First-principles data

Q: What does PBEsol give for a neutral Ge-on-W antisite (GeW) in cubic Ge1 W3 [Pm3̄n] (32-atom simulation cell)?
A: The mean density of states in a window of roughly ±0.4 eV centred on EF is 0.471 states/eV per atom.

Task: estimate the LDA result for the neutral W vacancy (VW) (next to 3 Ag and 9 Al) in trigonal Ag1 Al8 Cu1 W2 [P312] (pure-element reservoirs, 36-atom supercell) (remark: doubtful: it includes the strain energy of another functional's geometry).
Answer: energy of formation 0.4 eV

Task: estimate the HSE06 result for tetragonal Ga1 Nb1 Zn1(001) [P4/nmm] (film thickness 13.6 Å).
Answer: mean density of states in a window of roughly ±0.2 eV centred on EF 0.342 states/eV per atom

Task: estimate the AM05 result for YbCuAs2 [P4/nmm].
Answer: mean density of states in a window of roughly ±0.4 eV centred on EF 0.279 states/eV per atom

Q: What does PBEsol+D3 give for rhombohedral Br1 H3 S1 [R3m] (remark: doubtful: it relaxed to a cell whose proportions differ from the given one's by over 8%)?
A: The cell volume per atom is 14 Å³ per atom.

Task: estimate the r²SCAN+rVV10 result for Bi-site In (InBi) (site 4 of 4) in monoclinic Bi8 Te3 [C2/m] (1/24 substitution).
Answer: length of lattice vector a 7.741 Å, cell length b 4.451 Å, length of lattice vector c 22.35 Å, ⟨dNN⟩ (dopant site, 3-fold coordination) 2.953 Å and volume change per atom -0.415 %

Task: estimate the LAK result for monoclinic Pb8 S3 Se3 Te2 [P2/m].
Answer: electron band mass 0.24 mₑ

Task: estimate the MACE-MPA-0 (machine-learned potential) result for tetragonal Co2 Rh1 Sc3 [P4/mmm].
Answer: lowest ω_opt(Γ) (< 0 if imaginary) 93.66 cm⁻¹

Task: estimate the r2SCAN result for monoclinic Ag4 Co4 Cu3 Ru1 [Cm].
Answer: cell volume per atom 14 Å³ per atom

Task: estimate the PBEsol result for WMoCrC3 [Amm2] (remark: doubtful: it relaxed to a cell whose proportions differ from the given one's by over 8%).
Answer: mean density of states in a window of roughly ±0.4 eV centred on EF 0.256 states/eV per atom, Hill shear modulus 262.9 GPa, E_Hill 639.1 GPa, Poisson's ratio νH in the Hill approximation 0.215, polycrystalline longitudinal elastic wave velocity vl 8.251 km s⁻¹ and polycrystalline shear wave velocity 4.968 km s⁻¹

Task: estimate the SCAN+rVV10 result for SrV4O10 [P-1] (remark: doubtful: it includes the strain energy of another functional's geometry).
Answer: E_form -2.9 eV per atom

Q: What does PBEsol give for C-site Si (SiC) in MAX-phase Mo₂GaC (1/8 substitution)?
A: The mean density of states in a window of roughly ±0.4 eV centred on EF is 0.546 states/eV per atom.

Task: estimate the r2SCAN result for C40 vanadium digermanide [P6₄22].
Answer: mean density of states in a window of roughly ±0.4 eV centred on EF 0.495 states/eV per atom

Q: What does r2SCAN give for As-site Si (SiAs) (site 2 of 2) in tetragonal As3 In4 Sb1 [I4̄2m] (1/12 substitution)?
A: The length of lattice vector a is 6.200 Å, the length of lattice vector c is 12.49 Å, the ⟨dNN⟩ (dopant site, 4-fold coordination) is 2.589 Å and the volume change per atom is -0.384 %.

Task: estimate the optB86b-vdW result for cubic Co1 Hf1 Rh1 Sc1(110) [F4̄3m] (film thickness 6.7 Å).
Answer: work function Φ 4.2 eV

Task: estimate the r²SCAN+D3(BJ) result for a free-standing 2D crystal of monoclinic Pt3 S3 Se7 V2 [Cm] (2 layers thick) (remark: doubtful).
Answer: ionization potential 5.4 eV